Computed values

At the DD-PBE0 on HSE06 geometries level, a Ti atom occupying a Zr lattice site paired with a C atom occupying an O lattice site (Ti_{Zr}–C_{O}) in baddeleyite (zirconium dioxide) (charge -1, spin 1/2, on the O site with 4 Zr at a mean 2.21 Å, about C1 symmetry, nucleus: Zr with 6 O at 2.04 to 2.30 Å and 1 C at 2.35 Å, 2.35 Å from the atom with the most spin) (remark: hardly checked against measurements for such a metal; this charge is never the stable one; the isotropic part lacks core polarization) shows an axial ⁹¹Zr hyperfine coupling b (A∥ = a + 2b) of -15.1 MHz.